Calculated properties

CH$_3$CH(CH$_3$)OH(ads) → CH$_3$CH(CH$_2$)OH(ads) + H(ads) on Rh(111) at a Cl precoverage of 6.0 nm⁻², 1.01 nm² cell by r²SCAN+rVV10//rev-vdW-DF2 (remark: the same calculation in rev-vdW-DF2 missed its lab check on clean surfaces' barriers; the slab's lower magnetic state isn't used) -> activation barrier relative to the adsorbed reactant 0.84 eV, ΔE$_a$,app (covered − clean), with gas-phase reference states 0.15 eV
m-ZrO$_2$, Ta substitutional on Zr neighboring a Mg substitutional on Zr, charge -2, spin 1/2, about C1 symmetry, nucleus: Zr with 7 O at 1.98 to 2.37 Å, 3.87 Å from the atom with the most spin by r²SCAN on HSE06 geometries (remark: not checked against measurements) -> ⁹¹Zr quadrupole coupling constant C$_Q$ -31.5 MHz
α-cristobalite SiO2(101) with 4.9 single silanols per nm², band of the antisymmetric Hf-Cl stretch of Cl bonded to Hf (one mode per cell) at the reacting site after the step Sn-O-H* + HfCl4 → Sn-O-HfCl3* + HCl (earlier: SnCl4 binds at O-H and loses Cl as HCl, then H2O replaces the grafted group's Cl with OH, releasing HCl (three times)), 1.6 nm² cell by rev-vdW-DF2 (remark: not checked against measurements; the product may have lower forms; less sure, as it couples to atoms that were held) -> surface-normal component of the infrared intensity per cell 0.3 km/mol
antipolar orthorhombic HfO$_2$ (201) surface, space group Pbca, long axis a, with water at a chemical potential of -1.5 eV from a free molecule's energy at 0 K, lowest termination found by r²SCAN+rVV10 (remark: not checked against measurements) -> θ$_{H2O}$ 4.1 H2O per nm²
Ir (space group Fm-3m), randomly placed Mg atoms on Ir sites, 12.0 per 100 lattice sites, atoms at rest, averaged over directions by LDA + Kubo-Greenwood on PBEsol geometries (remark: spin-orbit coupling, which is left out, would probably raise it) -> residual resistivity ρ$_0$ 52.6 μΩ cm, residual resistivity per unit defect concentration 4.4 μΩ cm per % of sites
wurtzite AlN (space group P6$_3$mc, #186), N interstitial neighboring a Zr substitutional on Al, charge +1, spin 1/2, about C1 symmetry, nucleus: N with 1 N at 1.34 Å, 1 Al at 1.79 Å and 1 Zr at 2.06 Å, part of the defect and with the most spin by HSE -> a$_{iso}$(¹⁴N) 22.0 MHz, ¹⁴N anisotropic hyperfine constant b (A∥ = a + 2b) 30.1 MHz, ¹⁴N nuclear quadrupole coupling constant -4.11 MHz, electric field gradient asymmetry parameter 0.04, spin density integrated over the atom's Voronoi cell 0.577 electrons, PAW-sphere s spin population of the atom 0.015 electrons
CH$_3$OH on ruthenium(10-15) with a chd precoverage of 1.2 per nm², 1.69 nm² cell, chd: 1,3-cyclohexadiene by optB88-vdW//rev-vdW-DF2 (remark: the same calculation in rev-vdW-DF2 missed its lab check on clean surfaces) -> adsorption energy, with more negative values meaning stronger binding -0.85 eV
Si(110):H (one H per top Si atom) after 4.8 nm⁻² of the H is displaced by I, removal of one surface atom as SiI4(g), 1.25 nm² cell by HSE06//r²SCAN+rVV10 (remark: not checked against measurements; an upper bound) -> removal energy of the most easily removed site found, with surface species providing any ligands 5.18 eV
diamond-cubic Ge (space group Fd-3m, #227), Pd at a substitutional site, net spin 0 μB at charge 0 and 1 μB at charge -1 by HISS (remark: the spin is unsure; the carrier changes its orbital on the way; such barriers missed their lab check, and real ones can be far lower) -> activation barrier for capture of an electron at charge 0, Marcus model 0.21 eV
gaseous Ru(allyl)Br(CO)2, name: (allyl)bromodicarbonylruthenium by binary-encounter-Bethe (BEB) theory on G0W0 levels//ωB97X-D3(BJ) (remark: not checked against measurements) -> total electron impact ionisation cross-section at 10 eV 0.583 Å², total electron impact ionisation cross-section at 12 eV 2.10 Å², total electron impact ionisation cross-section at 15 eV 4.79 Å², total electron impact ionisation cross-section at 20 eV 9.67 Å², total electron impact ionisation cross-section at 30 eV 17.0 Å², total electron impact ionisation cross-section at 50 eV 22.9 Å²
amorphous In-Ga-Zn oxide (In:Ga:Zn = 1:1:4), In atom (with a share of the trapped electrons; neighbours O at 2.13, 2.13 and 2.18 Å; nearest metal Ga at 2.65 Å; 3.42 Å from the defect) at interstitial H (charge -1; as a hydroxyl; nearest metals Zn at 2.5 Å, Zn at 2.7 Å, Zn at 2.8 Å, Zn at 2.8 Å and Ga at 3.0 Å) by r²SCAN (remark: a learned potential made the glass; metals trap two of the electrons, and in HSE06 such forms are almost never as stable as charge +1) -> additional s electron count in the atom's sphere compared with its defect-free value 0.14
normal spinel MgAl$_2$O$_4$, interstitial W by HSE (remark: a lower state may be missing; a charge may not be stable; this method missed its lab check) -> lowest stable charge state q -3 e
a-InGaZnO$_4$ at a low density of 4.75 g/cm³, O atom (bonded to 2 Ga and 1 Zn; 2.80 Å from the defect) at an O vacancy holding two H (charge 0; as two H on metals; the missing O was bonded to 1 In and 3 Zn; nearest metals Zn at 1.8 Å, In at 1.9 Å, Zn at 2.0 Å, Zn at 3.2 Å and Zn at 3.2 Å) by r²SCAN (remark: not checked against measurements; a learned potential made the glass; includes a lasting rearrangement of the glass; with the core hole its sign may differ) -> O 1s binding energy shift in the initial-state approximation, relative to the O mean in the pristine film 0.26 eV, O 1s BE shift (initial state only, same atom, defective minus pristine) 0.31 eV